Q: What does r2SCAN+rVV10 give for a Si dangling bond (backed by one Ge, one O and one Si) near the interface of HfO2/SiO2 on Si0.75Ge0.25(001) strained to Si (0.6 Å into the Si0.75Ge0.25 from interface 1, the upper (001) face of Si0.75Ge0.25 against SiO2, total charge 0, reaction: Si• + H2O → Si-OH + H) (remark: one path at one site in one model; the released atom ends up bonded, not free; an end point may not be fully relaxed; the path dips below its start; not checked against measurements)?
A: The energy of the initial state relative to the neutral dangling bond alone and H2O in the gas is -0.33 eV.

Q: What does r2SCAN+rVV10 give for Si dangling bond back-bonded to two Si and one O near the HfSiO4/Si(001) interface (0.7 Å into the Si from interface 1, the upper (001) face of Si against HfSiO4, total charge 0, reaction: Si• + H2O → Si-OH + H) (remark: one path at one site in one model; the start was held apart, and is no minimum; the released atom ends up bonded, not free; the path dips below its start; not checked against measurements)?
A: The energy of the initial state relative to the neutral dangling bond alone and H2O in the gas is -0.21 eV.